Q: What does DFT-HSE06 give for a neutral Zr vacancy (14-fold site) in Zr6CoSn2 in P-62m (27-atom cell)?
A: The mean density of states in a window of roughly ±0.4 eV centred on E$_{F}$ is 0.736 states/eV per atom.

Task: estimate the r²SCAN+rVV10 result for Ag at the Ni position (Ag$_\text{Ni}$) (site 5 of 5) in trigonal Co$_{2}$Pd$_{7}$Ni$_{5}$ in #156 (20% Ag).
Answer: mean density of states in a window of roughly ±0.4 eV centred on E$_{F}$ 0.949 states/eV per atom, spin polarization near the Fermi level -60.60 %, cell spin magnetic moment 9.426 μ_B and largest single-site spin moment (m$_{max}$) 2.205 μ_B

Task: estimate the OFR2 result for neutral C at an interstitial site (C$_\text{i}$) in monoclinic MgPt$_{2}$Si$_{2}$ in #12 (30-atom cell).
Answer: mean density of states in a window of roughly ±0.4 eV centred on E$_{F}$ 0.268 states/eV per atom

Task: estimate the rev-vdW-DF2 result for tetragonal MoOI$_{4}$ in #87.
Answer: mean density of states in a window of roughly ±0.4 eV centred on E$_{F}$ 0.574 states/eV per atom

Q: What does r²SCAN+rVV10 give for rhombohedral Ti$_{2}$CoCuAl$_{4}$ in #166?
A: The mean density of states in a window of roughly ±0.4 eV centred on E$_{F}$ is 0.754 states/eV per atom.

Q: What does DFT-PBEsol give for tetragonal Pd$_{9}$AgZn$_{2}$ in #123?
A: The mean density of states in a window of roughly ±0.4 eV centred on E$_{F}$ is 0.862 states/eV per atom.

Task: estimate the SG4 result for Be at the Cu position (Be$_\text{Cu}$) in tetragonal Pt$_{2}$CuAl in #123 (1 in 8).
Answer: mean density of states in a window of roughly ±0.4 eV centred on E$_{F}$ 0.215 states/eV per atom

Q: What does N12 give for monoclinic VIn$_{15}$ in #5 (far pair)?
A: The mean density of states in a window of roughly ±0.4 eV centred on E$_{F}$ is 0.587 states/eV per atom, the spin polarization near the Fermi level is 10.43 %, the cell spin magnetic moment is 4.888 μ_B and the largest single-site spin moment (m$_{max}$) is 2.157 μ_B.

Q: What does mBEEF give for a neutral N monovacancy (V$_\text{N}$) (site 2 of 2) in tetragonal Ti$_{8}$CN$_{3}$ in #115 (24-atom cell)?
A: The mean density of states in a window of roughly ±0.4 eV centred on E$_{F}$ is 0.668 states/eV per atom.

Task: estimate the DFT-PBEsol result for Y at the Zr position (Y$_\text{Zr}$) in tetragonal Zr$_{4}$PtGa in #97 (1 in 16).
Answer: mean density of states in a window of roughly ±0.4 eV centred on E$_{F}$ 1.094 states/eV per atom

Task: estimate the DFT-r2SCAN result for trigonal ordered Sc$_{4.5}$Al$_{1.5}$N in #164.
Answer: mean density of states in a window of roughly ±0.4 eV centred on E$_{F}$ 0.763 states/eV per atom

Q: What does DFT-r2SCAN give for a neutral Pt monovacancy (V$_\text{Pt}$) in cubic BaPt$_{4}$In in #216 (24-atom cell)?
A: The mean density of states in a window of roughly ±0.4 eV centred on E$_{F}$ is 0.400 states/eV per atom.

Q: What does mBEEF give for tetragonal CaZn$_{4}$Al$_{2}$ in #139?
A: The mean density of states in a window of roughly ±0.4 eV centred on E$_{F}$ is 0.379 states/eV per atom.

Q: What does DFT-PBEsol give for neutral antisite Cu on the Zr sublattice (Cu$_\text{Zr}$) in tetragonal Zr$_{4}$CuGa in #97 (24-atom cell)?
A: The mean density of states in a window of roughly ±0.4 eV centred on E$_{F}$ is 0.977 states/eV per atom.

Q: What does WC give for orthorhombic FeCo$_{5}$Al$_{6}$ in #65?
A: The mean density of states in a window of roughly ±0.4 eV centred on E$_{F}$ is 0.446 states/eV per atom.

Task: estimate the DFT-r2SCAN result for a neutral Co-on-Ge antisite in Co7Ge in Pmm2 (32-atom cell).
Answer: mean density of states in a window of roughly ±0.4 eV centred on E$_{F}$ 0.815 states/eV per atom, spin polarization near the Fermi level -64.30 %, cell spin magnetic moment 49.93 μ_B and largest single-site spin moment (m$_{max}$) 1.892 μ_B

Q: What does WC give for tetragonal TiCr$_{5}$Si$_{2}$ in #115?
A: The mean density of states in a window of roughly ±0.4 eV centred on E$_{F}$ is 0.626 states/eV per atom.

Q: What does DFT-r2SCAN give for tetragonal SrPd$_{4}$Si$_{2}$ in #136?
A: The mean density of states in a window of roughly ±0.4 eV centred on E$_{F}$ is 0.442 states/eV per atom.

Q: What does rVV10 give for a neutral S monovacancy (V$_\text{S}$) (site 3 of 8) in trigonal SnZrNb$_{2}$S$_{8}$ in #156 (48-atom cell)?
A: The mean density of states in a window of roughly ±0.4 eV centred on E$_{F}$ is 0.481 states/eV per atom.

Task: estimate the DFT-PBEsol result for Na at the Ca position (Na$_\text{Ca}$) (14-fold site) in hexagonal Ca$_{5}$As$_{3}$ in #193 (1 in 20).
Answer: mean density of states in a window of roughly ±0.4 eV centred on E$_{F}$ 0.262 states/eV per atom

Q: What does DFT-PBEsol give for Cl at the Se position (Cl$_\text{Se}$) in tetragonal Pd$_{5}$HgSe in #123 (1 in 4)?
A: The mean density of states in a window of roughly ±0.4 eV centred on E$_{F}$ is 0.442 states/eV per atom.

Q: What does r²SCAN+SOC give for Ti3Pt in Pm-3n?
A: The mean density of states in a window of roughly ±0.4 eV centred on E$_{F}$ is 1.172 states/eV per atom.

Q: What does TM give for Cd at the Al position (Cd$_\text{Al}$) (6-fold site) in rhombohedral CaY$_{2}$Cu$_{2}$Al$_{7}$ in #166 (1 in 28)?
A: The mean density of states in a window of roughly ±0.4 eV centred on E$_{F}$ is 0.405 states/eV per atom.

Task: estimate the DFT-PBEsol result for a neutral Zr monovacancy (V$_\text{Zr}$) in orthorhombic ordered Hf$_{0.5}$Zr$_{0.5}$Cu$_{3}$ in #25 (32-atom cell).
Answer: mean density of states in a window of roughly ±0.4 eV centred on E$_{F}$ 0.503 states/eV per atom